α-cristobalite SiO2(101) with a single-silanol density of 4.9 nm⁻², gain peak (mostly the O-H stretch of OH bonded to Si) in the infrared difference spectrum (after less before, reacting groups only, field normal to the surface, 20 cm-1 line width) of the step O-H* + RuCpEt(CO)2 → O-Ru(C5H5)(CO)2* + C2H6, lateral cell size 1.6 nm² | r2SCAN+rVV10 (remark: not checked against measurements; the product may have lower forms) | IR intensity gained per cell (single-line equivalent at equal height) 5.7 km/mol
Si(100)-(2×1), with one OH and one H on each dimer, and every OH on the same side of the row, gain peak (mostly the symmetric C-H stretch of CH3 bonded to Si) in the infrared difference spectrum (after less before, reacting groups only, field normal to the surface, 20 cm-1 line width) of the step O-H* + SiMe3(NMe2) → O-SiMe3* + HNMe2, 1.2 nm² cell | r2SCAN+rVV10 (remark: not checked against measurements; the product may have lower forms) | IR intensity gained per cell (single-line equivalent at equal height) 2.7 km/mol